First-principles data

rubidium silver indium iodide (Rb2AgInI4) [P2/m, No. 10] was studied in PBEsol, where its Debye temperature from elastic constants equals 106.8 K. TaAgZnIn intermetallic [P4mm, No. 99] was studied in PBEsol, where its Debye temperature from elastic constants equals 262.8 K. GaAlNSb [Pmc21] was studied in HSE06, where its Debye temperature from elastic constants equals 372.2 K. Within PBEsol, MgB2GeO6 [R-3, No. 148] is found to have a Debye temperature from elastic constants of 795.1 K. palladium copper antimonide (PdCuSb2) [P-3m1, No. 164] was studied in PBEsol, where its Debye temperature from elastic constants equals 236.7 K. Within optB88-vdW, niobium germanide (NbGe2) [I4/mmm, No. 139] is found to have a Debye temperature from elastic constants of 456.0 K. Within r²SCAN, AgCuCo2O4 [P-6m2] is found to have a Debye temperature from elastic constants of 464.8 K. CaCu2SiS4 [I-42m, No. 121] was studied in LDA, where its Debye temperature from elastic constants equals 268.4 K. WAl2Cu intermetallic [P4/mmm, No. 123] was studied in PBEsol, where its Debye temperature from elastic constants equals 354.7 K. Within PBEsol, lutetium tungsten oxide (LuWO4) [Cmmm, No. 65] is found to have a Debye temperature from elastic constants of 409.2 K. Within HSE06, K3AuI2 [I4/mmm] is found to have a Debye temperature from elastic constants of 119.3 K. Within PBEsol, Na2BaSiS4 [I-42m, No. 121] is found to have a Debye temperature from elastic constants of 215.5 K. Within r²SCAN, ordered Sc0.75Ga0.25N [Pmmm, No. 47] is found to have a Debye temperature from elastic constants of 805.5 K. TiNbFe intermetallic [Imma, No. 74] was studied in PBEsol, where its Debye temperature from elastic constants equals 403.3 K. Within PBEsol, Zr2Si3C5 [Imm2, No. 44] is found to have a Debye temperature from elastic constants of 726.0 K. ordered Mg0.25Cd0.5Zn0.25S [R3m, No. 160] was studied in PBEsol, where its Debye temperature from elastic constants equals 263.2 K. titanium gallium nitride (Ti2GaN) [R3m, No. 160] was studied in PET-OMAD-S (machine-learned potential), where its Debye temperature from elastic constants equals 577.0 K. cesium lithium aluminum chloride (Cs2LiAlCl6) [P-3m1, No. 164] was studied in PBEsol, where its Debye temperature from elastic constants equals 168.9 K. Within PBEsol, sodium aluminum hydride (NaAlH4) [Cmcm, No. 63] is found to have a Debye temperature from elastic constants of 351.0 K. Within r²SCAN, thortveitite-type Lu2Si2O7 is found to have a Debye temperature from elastic constants of 473.2 K. NbPt [P4/mmm] was studied in LDA, where its Debye temperature from elastic constants equals 388.9 K. BaYTe2 [R-3m] was studied in PBEsol, where its Debye temperature from elastic constants equals 213.3 K. Within r²SCAN, Si5Se7 [C2/m, No. 12] (remark: doubtful: it relaxed to a cell whose proportions differ from the given one's by over 8%) is found to have a Debye temperature from elastic constants of 236.4 K. gamma TiAl was studied in r²SCAN, where its Debye temperature from elastic constants equals 586.9 K.